Computed values

OH-terminated α-cristobalite SiO2(101) bearing 4.9 single Si–OH groups per square nanometer, C atom (bonded to 3 H and Ga; one of 2 alike) of intact adsorbed GaMe2Cl, coverage 0.61 per nm²; PBEsol ΔSCF on r2SCAN+rVV10 geometries (remark: not checked against measurements); core-level C 1s binding-energy shift (relative to C bonded to 3 H and Ga in gaseous GaMe2Cl): -0.91 eV
amorphous 1:4:1 indium-gallium-zinc oxide, O atom (bonded to 3 Ga; 2.87 Å from the defect) at an O vacancy (charge +2; the missing O was bonded to 3 Ga; nearest metals Ga at 2.4 Å, Ga at 2.7 Å, Ga at 2.9 Å, Ga at 3.3 Å and Ga at 3.5 Å); r2SCAN meta-GGA (remark: not checked against measurements; a learned potential made the glass; without the cell's charged background, about 0.2 eV higher per unit of positive charge; with the core hole its sign may differ); initial-state ΔBE(O 1s) vs. the O mean in the defect-free film: 0.39 eV; initial-state O 1s core-level shift (CLS) from the same atom's binding energy in the pristine structure: -0.26 eV
Ag (Fm-3m), vacancy-mediated migration of lithium, on Ag's site, paired with a vacancy of Ag; r2SCAN meta-GGA; Bader charge of Li in the lowest-energy configuration: 0.87 e; magnetic moment of Li in the lowest-energy state: 0 μB; relaxation volume Ω_rel of the lowest-energy state: -7.9 Å3; shortest Li-Ag distance in the lowest-energy state: 2.87 Å
wurtzite GaN with 8.33% Be and 8.33% Hf on the cation sublattice, stress-free, one quasi-random Ga40Be4Hf4N48 cell; r2SCAN+rVV10 (remark: not checked against measurements); c-axis longitudinal speed of sound under open-circuit conditions: 7.46 km s⁻¹